Within HSE06, Ti5Si3 (space group P63/mcm) (r2SCAN structure) is found to have an average Fermi velocity of 3.89 ×10⁵ m/s.

Within PBEsol, CrB-type ScSi (space group Cmcm) (r2SCAN structure, axes c < a < b) is found to have an average Fermi velocity of 4.51 ×10⁵ m/s.

tetragonal BaAg2Sn2 (space group No. 139) (r2SCAN structure) was studied in r2SCAN, where its average Fermi velocity equals 9.03 ×10⁵ m/s.

cubic LiIrAl2 (space group No. 225) (r2SCAN structure) was studied in PBEsol, where its average Fermi velocity equals 8.64 ×10⁵ m/s.

tetragonal LuZnSn2 (space group No. 129) (r2SCAN structure) was studied in HSE06, where its average Fermi velocity equals 9.91 ×10⁵ m/s.

Within PBEsol, orthorhombic CaPtIn2 (space group No. 63) (r2SCAN structure, axes a < c < b) is found to have an average Fermi velocity of 7.21 ×10⁵ m/s.

tetragonal Lu2CoGa8 (space group No. 123) (r2SCAN structure) was studied in PBEsol, where its average Fermi velocity equals 7.45 ×10⁵ m/s.

Within PBEsol, tetragonal V3B2 (space group No. 127) (r2SCAN structure) is found to have an average Fermi velocity of 4.44 ×10⁵ m/s.

hexagonal Lu5Si3C (space group No. 193) (r2SCAN structure) was studied in r2SCAN, where its average Fermi velocity equals 2.93 ×10⁵ m/s.

cubic YB12 (space group No. 225) (r2SCAN structure) was studied in LAK, where its average Fermi velocity equals 11.1 ×10⁵ m/s.

tetragonal NbRh (space group No. 123) (r2SCAN structure) was studied in r2SCAN (remark: the lattice has imaginary phonons at 295 K in one or more functionals), where its average Fermi velocity equals 7.01 ×10⁵ m/s.

Within r2SCAN, hexagonal Nb7Ru6B8 (space group No. 175) (r2SCAN structure) is found to have an average Fermi velocity of 2.94 ×10⁵ m/s.